DFT results

BaSrPtAg [Amm2, orthorhombic] was studied in r²SCAN, where its quadrupole coupling size (Sr) equals 23.8 MHz, its highest NQR line (Sr) equals 3.83 MHz, its field gradient Vzz (Ag) equals 9.76 ×10²¹ V/m² and its field gradient's asymmetry (Ag) equals 0.05.
Within r²SCAN, Y4SbAsS2 [P2/m, monoclinic] is found to have a quadrupole coupling size (As) of 15.1 MHz and a highest NQR line (As) of 7.56 MHz.
Ba2SrOsO6 [I4/m, tetragonal] was studied in r²SCAN, where its quadrupole coupling size (Sr) equals 6.28 MHz and its highest NQR line (Sr) equals 1.05 MHz.
Sr2Cu4AlGe3 [P-4m2, tetragonal] was studied in r²SCAN, where its quadrupole coupling size (Al) equals 8.11 MHz and its highest NQR line (Al) equals 2.43 MHz.